Simulation summary

formula & system & functional & remark & result \\
\hline
aluminum nitride & native nitrogen interstitial, q = -2, S = 1/2, approximate Cs symmetry & DD-PBE0 on HSE06 geometries & this charge is never the stable one & total spin-up minus spin-down population of the Al atoms 0.07 electrons; total spin-up minus spin-down population of the N atoms 0.93 electrons \\
alpha-alumina & carbon at an interstitial site, q = +1, S = 1/2, approximately C1 symmetry & HSE & this charge is never the stable one & total spin-up minus spin-down population of the Al atoms 0.04 electrons; total spin-up minus spin-down population of the C atoms 0.72 electrons; total spin-up minus spin-down population of the O atoms 0.24 electrons \\